Compound & Symmetry & Functional & per-atom electron population of the occupied Pr(5d) states & Occupied Pr 5d band center relative to the Fermi level [eV] & per-atom electron population of the occupied Pt(5d) states & Occupied Pt 5d band center relative to the Fermi level [eV] & per-atom electron population of the occupied In(5s) states & Occupied In 5s band center relative to the Fermi level [eV] \\
\hline
PrPt4In & #216 & r2SCAN meta-GGA & 2.3 & -3.57 & 9.0 & -3.43 & 1.3 & -5.49 \\